Simulation summary

We ran optB88-vdW on B₄NP₂As in P3m1, #156 (under 10 GPa) and found that its calculated electronic band gap is 0.00 eV.